low-density non-crystalline InGaZnO₄ (mass density 5.53 g/cm³), O atom (of a hydroxyl; neighbours In at 2.12 Å (which has 6 O), In at 2.23 Å (5 O), In at 2.58 Å (5 O); H at 0.978 Å; 0.98 Å from the defect) at interstitial H (charge -1; as a hydroxyl; nearest metals Ga at 2.4 Å, In at 2.6 Å, In at 2.7 Å, Ga at 2.7 Å and Ga at 2.9 Å) by r2SCAN meta-GGA (remark: not checked against measurements; a learned potential made the glass; metals trap two of the electrons, and in HSE06 such forms are almost never as stable as charge +1; without the cell's charged background, about 0.2 eV higher per unit of positive charge; with the core hole its sign may differ) => initial-state O 1s core-level binding energy shift relative to the O average in the defect-free film 0.10 eV, O 1s binding energy shift without final-state effects, relative to the same atom in the absence of the defect 0.69 eV